Simulation summary

formula & space group & theory & density of states within about 0.2 eV of the Fermi level [states/eV per atom] \\
\hline
ε-tantalum nitride & P-62m & r2SCAN+rVV10 & 0.086 \\